First-principles data

* monoclinic HfTiZrNbO8 (No. 3): DFT (r2SCAN) (remark: doubtful: it includes the strain energy of another functional's geometry) energy of mixing from Hf2ZrNbO8 and Ti2ZrNbO8 in the C222 structure -4.218 meV/atom